Computed values

We ran hybrid DFT (HSE06) on orthorhombic Sc3AgS [Cmcm] (temperature: 300) (remark: without scattering by electrons; metallic, and in good metals electrons carry most of the heat; the lattice part leaves out scattering by electrons, so may be too high) and found that its lattice thermal conductivity along the most conductive direction at room temperature from the Boltzmann transport equation with HSE06 is 4.91 W/mK, its mean phonon thermal conductivity κph at room temperature for isotopically pure material (Boltzmann transport, HSE06) is 4.18 W/mK, its lattice thermal conductivity along the a axis at room temperature from the Boltzmann transport equation with HSE06 is 4.91 W/mK, its κ_lat along the b axis at room temperature from the phonon Boltzmann equation in HSE06 is 2.84 W/mK and its lattice thermal conductivity along the c axis at room temperature (BTE, HSE06) is 4.65 W/mK.

When tetragonal MgCdZn2Se4 [I-42m] (temperature: 300) is calculated with hybrid DFT (HSE06), the lattice thermal conductivity along the most conductive direction at room temperature from the Boltzmann transport equation with HSE06 is 8.06 W/mK, the mean phonon thermal conductivity κph at room temperature for isotopically pure material (Boltzmann transport, HSE06) is 8.23 W/mK, the fractional four-phonon scattering rate Γ4/Γ_tot of heat-carrying phonons at room temperature from the HSE06 Boltzmann transport equation (BTE) is 14.9 %, the cutoff MFP giving half of the total lattice thermal conductivity at room temperature by the BTE with the HSE06 hybrid functional is 121.5 nm, the lattice thermal conductivity along the a axis at room temperature from the Boltzmann transport equation with HSE06 is 8.06 W/mK and the κ_lat along the b axis at room temperature from the phonon Boltzmann equation in HSE06 is 8.06 W/mK.

We ran hybrid DFT (HSE06) on triclinic Li3FeV4O12 [P1] (temperature: 300) (remark: without scattering by spins) and found that its lattice thermal conductivity along the most conductive direction at room temperature from the Boltzmann transport equation with HSE06 is 2.52 W/mK, its mean phonon thermal conductivity κph at room temperature for isotopically pure material (Boltzmann transport, HSE06) is 2.06 W/mK, its lattice thermal conductivity along the a axis at room temperature from the Boltzmann transport equation with HSE06 is 2.50 W/mK, its κ_lat along the b axis at room temperature from the phonon Boltzmann equation in HSE06 is 1.89 W/mK and its lattice thermal conductivity along the c axis at room temperature (BTE, HSE06) is 1.95 W/mK.

We ran hybrid DFT (HSE06) on tetragonal ScAsTe [P4/nmm] (temperature: 300) (remark: without scattering by electrons; metallic, and in good metals electrons carry most of the heat; the lattice part leaves out scattering by electrons, so may be too high) and found that its lattice thermal conductivity along the most conductive direction at room temperature from the Boltzmann transport equation with HSE06 is 5.09 W/mK, its mean phonon thermal conductivity κph at room temperature for isotopically pure material (Boltzmann transport, HSE06) is 4.00 W/mK, its lattice thermal conductivity along the a axis at room temperature from the Boltzmann transport equation with HSE06 is 5.09 W/mK, its κ_lat along the b axis at room temperature from the phonon Boltzmann equation in HSE06 is 5.09 W/mK and its lattice thermal conductivity along the c axis at room temperature (BTE, HSE06) is 1.66 W/mK.

When GaGeO3 [P-31m] is calculated with hybrid DFT (HSE06), the lattice thermal conductivity along the most conductive direction at room temperature from the Boltzmann transport equation with HSE06 is 43.95 W/mK.

We ran hybrid DFT (HSE06) on inverse spinel Zn2SnO4 [Imma] and found that its lattice thermal conductivity along the most conductive direction at room temperature from the Boltzmann transport equation with HSE06 is 14.43 W/mK and its relative increase in HSE06 κph at room temperature with all elements monoisotopic is 1.73 %.

When monoclinic Ca2ScSbO6 [P21/c] (temperature: 300) is calculated with hybrid DFT (HSE06), the lattice thermal conductivity along the most conductive direction at room temperature from the Boltzmann transport equation with HSE06 is 7.09 W/mK, the mean phonon thermal conductivity κph at room temperature for isotopically pure material (Boltzmann transport, HSE06) is 6.72 W/mK, the fractional four-phonon scattering rate Γ4/Γ_tot of heat-carrying phonons at room temperature from the HSE06 Boltzmann transport equation (BTE) is 9.2 %, the cutoff MFP giving half of the total lattice thermal conductivity at room temperature by the BTE with the HSE06 hybrid functional is 41.1 nm, the lattice thermal conductivity along the a axis at room temperature from the Boltzmann transport equation with HSE06 is 6.53 W/mK and the κ_lat along the b axis at room temperature from the phonon Boltzmann equation in HSE06 is 6.48 W/mK.

When CaFe2O4-type strontium yttrium oxide is calculated with hybrid DFT (HSE06), the lattice thermal conductivity along the most conductive direction at room temperature from the Boltzmann transport equation with HSE06 is 6.68 W/mK.

When orthorhombic AcAsO [P2221] (temperature: 300) is calculated with hybrid DFT (HSE06), the lattice thermal conductivity along the most conductive direction at room temperature from the Boltzmann transport equation with HSE06 is 3.49 W/mK, the mean phonon thermal conductivity κph at room temperature for isotopically pure material (Boltzmann transport, HSE06) is 2.70 W/mK, the fractional four-phonon scattering rate Γ4/Γ_tot of heat-carrying phonons at room temperature from the HSE06 Boltzmann transport equation (BTE) is 5.2 %, the cutoff MFP giving half of the total lattice thermal conductivity at room temperature by the BTE with the HSE06 hybrid functional is 27.5 nm, the lattice thermal conductivity along the a axis at room temperature from the Boltzmann transport equation with HSE06 is 3.15 W/mK and the κ_lat along the b axis at room temperature from the phonon Boltzmann equation in HSE06 is 1.46 W/mK.

We ran hybrid DFT (HSE06) on Ca4PtO6 [R-3c] and found that its lattice thermal conductivity along the most conductive direction at room temperature from the Boltzmann transport equation with HSE06 is 4.95 W/mK.

We ran hybrid DFT (HSE06) on rhombohedral Bi2MgSnO6 [R3] and found that its lattice thermal conductivity along the most conductive direction at room temperature from the Boltzmann transport equation with HSE06 is 3.81 W/mK.

We ran hybrid DFT (HSE06) on tetragonal Ba2ZnN2 [I4/mmm] (temperature: 300) and found that its lattice thermal conductivity along the most conductive direction at room temperature from the Boltzmann transport equation with HSE06 is 2.65 W/mK, its mean phonon thermal conductivity κph at room temperature for isotopically pure material (Boltzmann transport, HSE06) is 2.43 W/mK, its fractional four-phonon scattering rate Γ4/Γ_tot of heat-carrying phonons at room temperature from the HSE06 Boltzmann transport equation (BTE) is 19.6 %, its cutoff MFP giving half of the total lattice thermal conductivity at room temperature by the BTE with the HSE06 hybrid functional is 5.6 nm, its lattice thermal conductivity along the a axis at room temperature from the Boltzmann transport equation with HSE06 is 2.29 W/mK and its κ_lat along the b axis at room temperature from the phonon Boltzmann equation in HSE06 is 2.29 W/mK.

We ran hybrid DFT (HSE06) on tetragonal InO (indium monoxide) [I4/mmm] and found that its lattice thermal conductivity along the most conductive direction at room temperature from the Boltzmann transport equation with HSE06 is 23.94 W/mK and its relative increase in HSE06 κph at room temperature with all elements monoisotopic is 0.1 %.

We ran hybrid DFT (HSE06) on hexagonal KZn4SbO7 [P63mc] (temperature: 300) and found that its lattice thermal conductivity along the most conductive direction at room temperature from the Boltzmann transport equation with HSE06 is 5.95 W/mK, its mean phonon thermal conductivity κph at room temperature for isotopically pure material (Boltzmann transport, HSE06) is 5.87 W/mK, its fractional four-phonon scattering rate Γ4/Γ_tot of heat-carrying phonons at room temperature from the HSE06 Boltzmann transport equation (BTE) is 15.5 %, its cutoff MFP giving half of the total lattice thermal conductivity at room temperature by the BTE with the HSE06 hybrid functional is 45.3 nm, its lattice thermal conductivity along the a axis at room temperature from the Boltzmann transport equation with HSE06 is 5.95 W/mK and its κ_lat along the b axis at room temperature from the phonon Boltzmann equation in HSE06 is 5.95 W/mK.

When cubic AgCo4GaSe8 [F-43m] is calculated with hybrid DFT (HSE06), the lattice thermal conductivity along the most conductive direction at room temperature from the Boltzmann transport equation with HSE06 is 8.71 W/mK.

We ran hybrid DFT (HSE06) on orthorhombic Al2GeO5 [Cmcm] and found that its lattice thermal conductivity along the most conductive direction at room temperature from the Boltzmann transport equation with HSE06 is 10.23 W/mK.